cubic BN, Mn substituting for B, charge 0, spin 2, about D2d symmetry, nucleus: B with 4 N at 1.56 Å, 3.62 Å from the atom with the most spin, mean of 6 alike by PBEsol on HSE06 geometries (remark: the ground state is unsure) -> isotropic ¹¹B hyperfine coupling constant 0.03 MHz, axial part b of the boron-11 hyperfine tensor (where A∥ = a + 2b) 0.53 MHz, boron-11 quadrupole coupling constant (QCC) -0.05 MHz, Voronoi atomic spin population ρ 0.001 electrons